{"formula": "w-AlN", "case": "(C_N + Si_Al) complex, q = 0, point group Cs", "xc": "r2SCAN", "Si-C bond distance at the defect site [angstrom]": 1.780, "net integrated spin magnetization [μ_B]": 0}
{"formula": "hydroxylated h-La₂O₃(0001) with 10.0 OH nm⁻²", "case": "Si atom (in C3H9Si; bonded to 3 C, and to O of the surface) of reacted SiMe3Cl (split into C3H9Si (on O) and Cl (on La)), adsorbed at an areal density of 0.83/nm²", "xc": "r2SCAN+rVV10", "remark": "one of several forms of this termination; the surface is metastable, as it has a lower form; other products may be lower", "d(Si–C) [angstrom]": 1.88, "silicon–oxygen bond distance to the surface [angstrom]": 1.63, "height z (z = 0 at the top heavy atom of the adsorbate-free surface) [angstrom]": 1.5}